Simulation summary

elemental silicon, substitutional Tl atom, charge 0, spin 1/2, about C3v symmetry, nucleus: Si with 3 Si at 2.33 Å and 1 Tl at 2.64 Å, with the most spin | r2SCAN on HSE06 geometries (remark: probably depends on the cell's size) | net spin on the atom (in its Voronoi cell): 0.164 electrons
4H-carborundum, O-O pair (O_i–O_C), 4H polytype, charge +1, spin 1/2, on the hexagonal site of C, about Cs symmetry, nucleus: C with 4 Si at 1.87 to 1.89 Å, 4.68 Å from the atom with the most spin | r2SCAN on HSE06 geometries (remark: this charge is never the stable one) | net spin on the atom (in its Voronoi cell): 0.019 electrons